Computed values

With RPBE ΔSCF on r2SCAN+rVV10 geometries, we obtain for a surface O atom (bonded to Ru, and to Ti of the adsorbate; 0.9 Å above the adsorbate-free surface's top heavy atom) beside reacted TiI4 (split into ITi (on O and Ru) and 3 × I (on Ru)) on (2×2)-O/Ru(0001) (0.25 ML, hcp hollow) (surface coverage 0.99 nm⁻²) (remark: its lab check passed, but had no case like this; other products may be lower) a core-level O 1s binding energy (from the Fermi level, calibrated to one measured line) of 529.35 eV.
With HSE06 ΔSCF on r2SCAN+rVV10 geometries, we obtain for an O atom (bonded to C) of intact adsorbed RuCpEt(CO)2 on OH-terminated amorphous Al2O3 (7.2 OH nm⁻²) (surface coverage 0.90 nm⁻²) (remark: its lab check passed, but had no case like this; one small patch, and a learned potential made the glass; the surface is metastable, as it has a lower form) a core-level O 1s binding energy (from the vacuum level of the adsorbate-free surface, calibrated to one measured line) of 538.87 eV and a core-level O 1s binding-energy shift (relative to the substrate's own line) of 2.88 eV.
With r2SCAN ΔSCF on r2SCAN+rVV10 geometries, we obtain for a surface O atom (bonded to H and Si, and to Ga of the adsorbate; 0.1 Å below the adsorbate-free surface's top heavy atom) beside the adsorbed product of the step O-GaMe2* + H2O → O-GaMe(OH)* + CH4 (earlier: GaMe3 binds at O-H and loses Me as CH4) on silanol-terminated SiO2 (α-cristobalite, (101) face) with 4.9 single ≡Si–OH sites per nm² (surface coverage 0.61 nm⁻²) (remark: its lab check passed, but had no case like this; the product may have lower forms) a core-level O 1s binding energy (from the vacuum level of the adsorbate-free surface, calibrated to one measured line) of 539.55 eV, a core-level O 1s binding-energy shift (relative to the substrate's own line) of 1.58 eV, an initial-state part of the O 1s shift (relative to the substrate's own line) of 1.40 eV and a final-state (screening) part of the O 1s shift (relative to the substrate's own line) of 0.18 eV.
With r2SCAN ΔSCF on r2SCAN+rVV10 geometries, we obtain for a surface O atom (bonded to 3 Hf, and to Mo of the adsorbate; 0.6 Å below the adsorbate-free surface's top heavy atom) beside the adsorbed product of the step MoF6 → MoF5* + F* on bare (-111) surface of monoclinic HfO2 (surface coverage 0.76 nm⁻²) (remark: its lab check passed, but had no case like this; the product may have lower forms) a core-level O 1s binding energy (from the vacuum level of the adsorbate-free surface, calibrated to one measured line) of 535.78 eV, a core-level O 1s binding-energy shift (relative to the substrate's own line) of 0.30 eV, an initial-state part of the O 1s shift (relative to the substrate's own line) of 0.34 eV and a final-state (screening) part of the O 1s shift (relative to the substrate's own line) of -0.04 eV.
With r2SCAN ΔSCF on r2SCAN+rVV10 geometries, we obtain for a surface O atom (bonded to H and Ga, and to Ga of the adsorbate; 0.3 Å below the adsorbate-free surface's top heavy atom) beside the adsorbed product of the step O-H* + GaMe3 → O-GaMe2* + CH4 on OH-terminated β-Ga2O3(010) with 5.8 terminal and 5.8 bridging hydroxyls per nm² (surface coverage 0.73 nm⁻²) (remark: its lab check passed, but had no case like this; the product may have lower forms) a core-level O 1s binding energy (from the vacuum level of the adsorbate-free surface, calibrated to one measured line) of 537.44 eV, a core-level O 1s binding-energy shift (relative to the substrate's own line) of 1.70 eV, an initial-state part of the O 1s shift (relative to the substrate's own line) of 0.78 eV and a final-state (screening) part of the O 1s shift (relative to the substrate's own line) of 0.92 eV.
Calculations on an O atom (bonded to H and P; one of 2 alike) of gaseous butylphosphonic acid (BuPO3H2) (molecule in vacuo) with r2SCAN ΔSCF on r2SCAN+rVV10 geometries yield a core-level O 1s binding energy (from the vacuum level, calibrated to one measured line) of 539.47 eV, a core-level O 1s binding-energy shift (relative to O bonded to 2 H in gaseous H2O) of -0.43 eV, an initial-state part of the O 1s shift (relative to O bonded to 2 H in gaseous H2O) of 0.81 eV and a final-state (screening) part of the O 1s shift (relative to O bonded to 2 H in gaseous H2O) of -1.24 eV.
With HSE06 ΔSCF on r2SCAN+rVV10 geometries, we obtain for an O atom (bonded to H and C) of intact adsorbed acetic acid on bare (100) face of MgO (surface coverage 0.71 nm⁻²) (remark: at best metastable, as a reacted form is lower; less sure, as electrons probably drifted into a level that the hole pulls down) a core-level O 1s binding energy (from the vacuum level of the adsorbate-free surface, calibrated to one measured line) of 540.10 eV and a core-level O 1s binding-energy shift (relative to the substrate's own line) of 6.41 eV.
Calculations on an O atom (in C4H8O; bonded to C, and to Si of the surface) of reacted butanal (turned into C4H10NO (with NH2 from the slab, on Si)) on NH2/NH-terminated β-Si3N4(0001) with 6.0 NH2 nm⁻² and 6.0 NH nm⁻² (surface coverage 0.67 nm⁻²) with r2SCAN ΔSCF on r2SCAN+rVV10 geometries (remark: its lab check passed, but had no case like this; other products may be lower) yield a core-level O 1s binding energy (from the vacuum level of the adsorbate-free surface, calibrated to one measured line) of 535.82 eV.
Calculations on the mean line of the regular O atoms inside the amorphous HfO2 in a stack of atomistic model 2 of the all-amorphous HfO2-on-SiO2 stack with HSE06 ΔSCF (remark: one small model of the interface) yield a core-level O 1s binding energy (from the valence band maximum of amorphous HfO2, calibrated to one measured line) of 527.53 eV.
Calculations on an O atom (bonded to C; one of 4 alike) of intact adsorbed W(CO)6 on bare (111)-oriented copper surface (surface coverage 1.14 nm⁻²) with r2SCAN ΔSCF on r2SCAN+rVV10 geometries (remark: its lab check passed, but had no case like this; at best metastable, as a reacted form is lower; a charge-transfer final state, so the main line may lie higher) yield a core-level O 1s binding energy (from the Fermi level, calibrated to one measured line) of 532.95 eV.
Calculations on an O atom (in CHO; bonded to C, and to Si of the surface) of reacted HCOOH (split into OH (on Si) and CHO (on Co and Si)) on bare CoSi2(111), ending in a Si-Co-Si trilayer (coverage 0.91 per nm²) with r2SCAN ΔSCF on r2SCAN+rVV10 geometries (remark: its lab check passed, but had no case like this; other products may be lower) yield a core-level O 1s binding energy (from the Fermi level, calibrated to one measured line) of 531.72 eV.
With PBEsol ΔSCF on r2SCAN+rVV10 geometries, we obtain for a surface O atom (bonded to Zr, and to Si of the adsorbate; accepting an H bond from O; 0.4 Å above the adsorbate-free surface's top heavy atom) beside the adsorbed product of the step O-H* + SiCl4 → O-SiCl3* + HCl on OH-terminated m-ZrO2(-111) (4.5 bridging OH nm⁻²) (surface coverage 0.75 nm⁻²) (remark: its lab check passed, but had no case like this; the product may have lower forms) a core-level O 1s binding energy (from the vacuum level of the adsorbate-free surface, calibrated to one measured line) of 535.66 eV and a core-level O 1s binding-energy shift (relative to the substrate's own line) of 0.83 eV.
Calculations on a surface O atom (bonded to H, Ga and In; level with the adsorbate-free surface's top heavy atom) beside reacted HCOOH (split into CHO2 (on In and Zn) and H (on O)) on bare a-InGaZnO4 surface (surface coverage 0.86 nm⁻²) with HSE06 ΔSCF on r2SCAN+rVV10 geometries (remark: its lab check passed, but had no case like this; one small patch, and a learned potential made the glass; other products may be lower) yield a core-level O 1s binding energy (from the vacuum level of the adsorbate-free surface, calibrated to one measured line) of 538.74 eV and a core-level O 1s binding-energy shift (relative to the substrate's own line) of 2.69 eV.
Calculations on an O atom (bonded to H and C, and to Al of the surface) of intact adsorbed MeOH on bare (111)-oriented aluminum surface (surface coverage 0.91 nm⁻²) with PBEsol ΔSCF on r2SCAN+rVV10 geometries (remark: its lab check passed, but had no case like this) yield a core-level O 1s binding energy (from the Fermi level, calibrated to one measured line) of 534.11 eV.
With PBEsol ΔSCF on r2SCAN geometries, we obtain for an O atom (bonded to 2 Ta at 1.93 to 2.17 Å and 1 Ti at 2.21 Å; 2.2 Å into the amorphous Ta2O5 from the electrode's outer plane) in a stack of TiN(001)/amorphous Ta2O5/TiN(001) (remark: atoms' shifts narrowly missed their lab check; one small model of the interface; the oxide's binding energies are probably too high) a core-level O 1s binding energy (from the Fermi level, calibrated to one measured line) of 531.08 eV.
With RPBE ΔSCF on r2SCAN+rVV10 geometries, we obtain for an O atom (bonded to C and Ti, and to Al of the surface; one of 3 alike) of intact adsorbed Ti(OMe)4 on bare NiAl(110) (coverage 1.08 per nm²) (remark: its lab check passed, but had no case like this) a core-level O 1s binding energy (from the Fermi level, calibrated to one measured line) of 531.77 eV.